PET-OMat-S (machine-learned potential) run on FePt2Au in P4/mmm finished: lowest optical phonon frequency at Γ (imaginary shown as negative) = 65.46 cm^-1
r2SCAN run on BaLaNO in R3m, (11-20) surface plane, thickness t = 7.5 Å finished: E_vac − E_CBM = 0.94 eV